r²SCAN+rVV10 gives La$_{6}$Sn$_{2}$SbSe$_{3}$ in #12 a C46 of -10.0 GPa.